Compound  Space group  Theory  Result
CdFe2I2Br6  P-3, no. 147  r2SCAN+SOC  magneto-crystalline anisotropy energy density K_MCA -3.00 MJ/m³; MAE -3.6 meV per magnetic atom
LiPb2Br4Cl  C2/m, no. 12  r2SCAN+rVV10  minimum lithium–bromine bond distance d_min 2.67 Å; minimum lead–bromine bond distance d_min 3.00 Å; minimum lead–chlorine bond distance d_min 3.05 Å